Computed values

gaseous Cu(P(CH3)3)(acac), 10 Pa in 100 Pa of N2, acac: acetylacetonate by unimolecular rate theory on ωB97M(2)//PBE0-D3(BJ) (remark: the same calculation in ωB97M-V missed its lab check on main-group rates) => log10 of an upper bound on the total one-step unimolecular decomposition rate in s⁻¹ (100 °C) -8.6, log10 of an upper bound on the total one-step unimolecular decomposition rate in s⁻¹ (200 °C) -3.1, log10 of an upper bound on the total one-step unimolecular decomposition rate in s⁻¹ (300 °C) 0.6, log10 of an upper bound on the total one-step unimolecular decomposition rate in s⁻¹ (400 °C) 3.1, temperature at which an upper bound on the total one-step unimolecular decomposition rate reaches 0.01 s⁻¹ 225 °C
gaseous RhH(CO)4, 10 Pa in 100 Pa N$_2$ by unimolecular rate theory on ωB97M(2)//PBE0-D3(BJ) (remark: the same calculation in ωB97M-V missed its lab check on main-group rates) => log10 of an upper bound on the total one-step unimolecular decomposition rate in s⁻¹ (100 °C) 3.7, log10 of an upper bound on the total one-step unimolecular decomposition rate in s⁻¹ (200 °C) 5.2, log10 of an upper bound on the total one-step unimolecular decomposition rate in s⁻¹ (300 °C) 5.9, log10 of an upper bound on the total one-step unimolecular decomposition rate in s⁻¹ (400 °C) 6.3